First-principles data

* tetragonal ThMn$_{2}$AlGe [No. 107]: DFT (r2SCAN) bulk modulus K 90 GPa
* tetragonal Ag$_{2}$HgGeTe$_{4}$ [No. 121]: r2SCAN+D4 bulk modulus K 45 GPa
* tetragonal SiO$_{2}$ [No. 122]: DFT (r2SCAN) bulk modulus K 26 GPa [experiment: SiO2 (amorphous, fused silica): bulk modulus = 37 GPa (298 K, adiabatic)]
* Sc3Ga2 [I4/mmm]: DFT (r2SCAN) bulk modulus K 76 GPa
* tetragonal WFe$_{3}$Co$_{8}$Ga$_{4}$ [No. 123]: DFT (r2SCAN) bulk modulus K 206 GPa
* rhombohedral Fe$_{2}$Pd$_{3}$Pt$_{3}$ [No. 166]: DFT (r2SCAN) bulk modulus K 218 GPa
* triclinic Au$_{3}$GaO$_{4}$ [No. 2]: DFT (r2SCAN) bulk modulus K 129 GPa
* cubic Rb$_{2}$HfTeO$_{6}$ [No. 225]: r2SCAN+rVV10 bulk modulus K 174 GPa
* CuFeO(OH)F2 [P1]: r2SCAN+U+rVV10 bulk modulus K 122 GPa
* orthorhombic CsFeO$_{2}$ [No. 33]: r2SCAN+U bulk modulus K 40 GPa
* monoclinic Sr$_{4}$Y$_{4}$Mn$_{2}$Fe$_{3}$Zr$_{3}$O$_{24}$ [No. 9]: DFT (r2SCAN) bulk modulus K 170 GPa
* tetragonal YFeGeH [No. 129]: DFT (r2SCAN) bulk modulus K 94 GPa